Computed values

Compound	Symmetry	Case	Functional	Remark	Result
MnFe5Ga4	#123	-	PBEsol+SOC	-	net magnetic moment μ 0.43 Bohr magnetons per atom
Cu5Co7	#156	-	MACE-MPA-0 (machine-learned potential)	-	ΔH_f 0.09 eV per atom
Ba2MgAgAl4	#12	ε = +1.6% along [010], all other strain components zero	GGA-PBEsol	-	electronic density of states near the Fermi level (within about 0.2 eV) 0.716 states/eV per atom; ΔE vs. the undeformed cell 1.904 meV atom⁻¹; uniaxial stress (tension positive) 1.344 GPa
RuPtP	F-43m	-	GGA-PBEsol	-	lowest ω_opt(Γ) (< 0 if imaginary) 218.1 cm⁻¹
WMoAs2Br2	#156	(0001)-plane biaxial strain: -2%	DSH	-	calculated minimum direct energy gap 1.407 eV
YSc6InN8	#12	-	DFT-LDA	doubtful: it includes the strain energy of another functional's geometry	ΔH_f -1.95 eV per atom
ZrTeSe	P1	P1 order with 58% unlike pairs	HSE06 hybrid DFT	-	electronic density of states near the Fermi level (within about 0.4 eV) 0.187 states/eV per atom
MnPt2Co3	C2/m	-	HSE06 hybrid DFT	doubtful: the cell isn't fully relaxed	electronic density of states near the Fermi level (within about 0.2 eV) 0.338 states/eV per atom; spin polarisation of the electronic states near the Fermi level -43.14 %; maximum atom-resolved spin moment 4.182 μ_B
Tm2O2Te	P-3m1	-	GGA-PBEsol	-	mass density 9.036 g/cm^3; average nearest-neighbor distance ⟨d_NN⟩ 2.413 Å; a-axis lattice constant 3.738 Å; unit-cell parameter c 7.555 Å; average distance from the Te site to its 6 nearest neighbors 3.237 Å
Co2NiCu3Sn2	#6	-	GGA-PBEsol	-	ΔH_f -0.01 eV per atom
V2WSiGe5	#1	-	vdW-DF2	-	electronic density of states near the Fermi level (within about 0.2 eV) 0.483 states/eV per atom
MoMn3Pd12	#123	-	SevenNet-0 (machine-learned potential)	-	lowest ω_opt(Γ) (< 0 if imaginary) 44.39 cm⁻¹
CaGeS2O8	#166	-	HSE06 hybrid DFT	-	ΔH_f -1.72 eV per atom
LaCuZnGe2	#119	-	r2SCAN meta-GGA	-	ΔH_f -0.56 eV per atom
Cu2SnTe3	#44	-	r2SCAN+SOC	-	cell volume per atom 28.8 Å³ per atom
YNi3Si2	#191	-	r2SCAN meta-GGA	-	electronic density of states near the Fermi level (within about 0.2 eV) 0.662 states/eV per atom
InOBr	#59	lattice fixed to that of TlOBr	PBEsol+D3(BJ)	-	calculated minimum direct energy gap 2.002 eV
SnPtS4	#109	-	r2SCAN-L	-	electronic density of states near the Fermi level (within about 0.4 eV) 0.584 states/eV per atom
Sc4CoPd2Zn	#166	-	GGA-PBEsol	-	electronic density of states near the Fermi level (within about 0.2 eV) 0.641 states/eV per atom; VRH shear modulus G 43.09 GPa; Hill-averaged Young's modulus 114.8 GPa; elastic constant C11 171.2 GPa; elastic constant C12 89.53 GPa; elastic constant C13 80.80 GPa
Y2AuZn3	#99	-	HSE12	without LO-TO splitting	highest phonon wavenumber at q = 0 (without LO–TO splitting) 167 cm⁻¹
Ti6ZnSn	#123	-2% strain applied along the [001] axis	DFT-LDA	-	calculated band gap E_g 0.00 eV
Zr2SnSiO8	#44	-	SevenNet-0+D3(BJ) (machine-learned potential)	-	ΔH_f -2.71 eV per atom
MgCu5S5Se	#156	(0001)-plane biaxial strain: +1.5%	MS-PBEl	-	electronic density of states near the Fermi level (within about 0.4 eV) 0.703 states/eV per atom; ΔE vs. the undeformed cell 2.102 meV atom⁻¹; average of the two in-plane principal stresses (tension taken as positive) 1.751 GPa
Ba2Ag2HfS5	#12	-	HSE06 hybrid DFT	-	calculated minimum direct energy gap 1.623 eV
Pt5PbP	#123	(110)-plane biaxial strain: -1.2%	GGA-PBEsol	-	cell volume per atom 15.9 Å³ per atom
Ge3Sn3Si2	#8	+1.5% equibiaxial strain in (001), other strain components zero	HSE06 hybrid DFT	-	calculated minimum direct energy gap 0.623 eV; ΔE vs. the undeformed cell 5.073 meV atom⁻¹; average of the two in-plane principal stresses (tension taken as positive) 2.119 GPa
Ga2AlP3	#8	-	mBJ	doubtful	conduction-band effective mass 0.37 m₀
Sn5C4Si	#8	-	SevenNet-0 (machine-learned potential)	-	VRH shear modulus G 14.43 GPa; Hill-averaged Young's modulus 39.19 GPa; ν_VRH 0.358; longitudinal sound velocity v_l (polycrystalline) 3.311 km/s; polycrystalline shear wave velocity 1.558 km/s; Debye temperature derived from elastic moduli 196.7 K
Hf2OsAl3	#194	-	GGA-PBEsol	-	cell volume per atom 16.5 Å³ per atom
Mg12Zn2In3Ga	#174	-	GGA-PBEsol	-	cell volume per atom 20.8 Å³ per atom
Sc3Hf2TaRu6	#65	-	optB88-vdW	doubtful: it includes the strain energy of another functional's geometry	ΔH_f -0.72 eV per atom
Ti3PbO	#221	-	GGA-PBEsol	-	electronic density of states near the Fermi level (within about 0.2 eV) 1.210 states/eV per atom; spin polarisation of the electronic states near the Fermi level -8.97 %; VRH shear modulus G 32.63 GPa; Hill-averaged Young's modulus 91.10 GPa; elastic constant C11 177.5 GPa; elastic constant C12 130.4 GPa